{"compound": "Re2N3F3", "space_group": "C2, #5", "method": "DFT (PBEsol)", "shortest distance from F to its first shell of neighbours [Å]": 1.983, "longest distance from F to its first shell of neighbours [Å]": 2.071}
{"compound": "Bi2InTlF8", "space_group": "Cm, #8", "method": "DFT (PBE)", "shortest distance from F to its first shell of neighbours [Å]": 2.165, "longest distance from F to its first shell of neighbours [Å]": 2.477}